DFT results

- In3Ga2N2Sb3 (space group C2): N12 volume 23.0 Å3/atom
- Ga5N3SeS2 (space group Pmm2): DFT-r2SCAN D_calc 5.185 g/cm3, nearest-neighbor distance averaged over all atoms 2.067 Å, unit-cell edge length a 3.385 Å, unit cell dimension b 10.54 Å, lattice parameter c 4.789 Å, average distance between Se and its 2 nearest neighbours 2.355 Å
- As7P (space group P1, No. 1): rVV10 E_f 0.04 eV per atom
- Y2PdGe (space group Amm2), (010) surface, 11.6 Å film: DFT-PBEsol surface energy per unit area 1.46 J/m²
- ordered NbSnTe2.5S0.5Se (space group Cm, No. 8): r2SCAN-L calculated band gap 0.00 eV
- CuTiGe (space group P63mc, No. 186), neutral Cu on the Ge site, 36-atom supercell: SOGGA density of states within about 0.4 eV of the Fermi energy 0.527 states/eV per atom
- Rb5ClI4 (space group Immm): WC m_e* 0.35 m₀
- AgGeSiP3 (space group Cm), (010) surface, 7.5 Å film: DFT-r2SCAN surface energy per unit area 0.69 J/m²